First-principles data

Q: What does AM05 give for Ba3OZn (Pm-3m)?
A: The lowest optical phonon at the zone centre (negative if imaginary) is 26.48 cm⁻¹.

Q: What does MACE-MPA-0 (machine-learned potential) give for As2Au6O6SSe (R3)?
A: The bulk modulus is 27 GPa.

Task: estimate the HSE06 result for CO3Sr (Ama2).
Answer: lattice constant a 8.900 Å, lattice constant b 6.841 Å, lattice constant c 4.748 Å, density 3.392 g/cm³ and mean distance to the nearest neighbour 1.527 Å
Experiment gives CO3Sr (strontianite, Pnma) a density of 3.7 g/cm³ (298 K).

Q: What does GFN1-xTB (tight binding) give for CGe8Si (Imm2) ((001) in-plane biaxial strain of -2.4%)?
A: The volume is 21.1 Å³ per atom.

Task: estimate the PET-MAD-S 1.6 (machine-learned potential) result for Hf3ZrC4 (P-6m2).
Answer: volume 12.6 Å³ per atom

Q: What does HSE06 give for H4PtSr2 (I4/mmm) ((001) in-plane biaxial strain of -2%)?
A: The volume is 14.3 Å³ per atom.

Q: What does r²SCAN give for Sn3GeS4 (Pm)?
A: The hole mass (harmonic mean over directions) is 0.417 m_e.

Task: estimate the r²SCAN result for AcCsF4 (P4/mmm).
Answer: energy of formation -4.00 eV per atom

Q: What does LDA give for ordered PbSnSe0.5STe0.5 (Pmmm)?
A: The highest zone-centre vibration of the computed cell is 212.4 cm⁻¹.

Q: What does r²SCAN give for Mg5ZnS2Te4 (P3m1) (+2.4% biaxial strain in the (0001) plane, other dimensions held) (remark: without LO-TO splitting)?
A: The top optical phonon is 360 cm⁻¹.

Task: estimate the SCAN+rVV10 result for delafossite CuO2Y (R-3m).
Answer: volume 15.2 Å³ per atom

Q: What does r²SCAN give for LaMgNi2Ga2 (P-3m1)?
A: The volume is 18.0 Å³ per atom.